diffusion of subsurface C toward the Si-terminated PtSi(011) surface, axes b < a < c, 1.3 C atoms/nm², from its most stable site 2.37 to 4.73 Å deep to that up to 2.37 Å deep by BEEF-vdW on rescaled rev-vdW-DF2 geometries (remark: not checked against measurements) => overall barrier (without zero-point energy) 0.68 eV
migration of the N atom deeper into Pt at its (111) surface, 2.1 N atoms/nm², from its most stable site on the surface to that up to 2.15 Å deep by rev-vdW-DF2 => overall barrier (without zero-point energy) 0.86 eV, zero-point correction to the barrier -0.01 eV, rate prefactor (300 °C) 6.2e+12 s⁻¹
Si(100)-(2×1), with one Cl on each dimer atom, etch step (*Si)2(*SiCl)Si• + FNO(g) → (*Si)2(*SiCl)SiF + NO(g) (the dangling bond taking F from FNO), 1.18 nm² cell by HSE06-D3(BJ)//r2SCAN+rVV10 with a ωB97M-V cluster correction (remark: r2SCAN+rVV10 missed its lab check on barriers; its electronic state is in doubt; no saddle was found; semilocal DFT tends to lower or remove radicals' barriers) => overall barrier (largest rise from any state to a later one, desorption included) 0.07 eV
outward migration of boron at Cu(111), 2.0 B atoms/nm², from its most stable site up to 2.15 Å deep to that on the surface by RPBE on rescaled rev-vdW-DF2 geometries (remark: not checked against measurements) => overall barrier (without zero-point energy) 0.91 eV
adsorbate-free α-Al2O3(0001), etch step *Al + *OH + HF(g) → *Al-F + H2O(g) (HF turning OH into H2O; once the site has reacted with 1 HF), 1.37 nm² cell by RPBE//r2SCAN+rVV10 (remark: not checked against measurements; a barrierless path may exist; a better way to the gas may need less; a higher saddle may lie on the way; a lower path may exist; a surface atom is also pulled from its site; the saddle covers only a later part of the step) => overall barrier (largest rise from any state to a later one, desorption included) 1.40 eV
diffusion of subsurface O toward the Ni/Si-terminated NiSi(111) surface, axes b < a < c, 1.3 O atoms/nm², from its most stable site 2.15 to 4.3 Å deep to that up to 2.15 Å deep by rev-vdW-DF2 (remark: not checked against measurements; a lower minimum on the inner side makes the barrier from there higher; the saddle leads to a state with a displaced host atom) => overall barrier (without zero-point energy) 0.66 eV
α-cristobalite SiO2(101) at a single-silanol coverage of 4.9 groups/nm², etch step (*O)3SiH + HF(g) + H2O(g) → (*O)2SiHF + *OH + H2O(g) (HF breaking the Si-O back bond, with H2O as the proton's relay), 1.63 nm² cell by HSE06-D3(BJ)//r2SCAN+rVV10 with a CCSD(T) cluster correction (remark: r2SCAN+rVV10 missed its lab check on barriers; a better way to the gas may need less) => overall barrier (largest rise from any state to a later one, desorption included) 1.33 eV
hydroxylated monoclinic HfO2(-111) slab with surface densities of 2.3 terminal OH, 2.3 bridging OH and 2.3 H2O per nm², etch step *Hf + *OH + HF(g) + H2O(g) → *Hf-F + H2O(g) + H2O(g) (HF turning OH into H2O, with H2O as the proton's relay), 1.31 nm² cell by rev-vdW-DF2//r2SCAN+rVV10 (remark: not checked against measurements; a better way to the gas may need less; no saddle was found; the barrier from the intact adsorbed state is unknown) => overall barrier (largest rise from any state to a later one, desorption included) 1.71 eV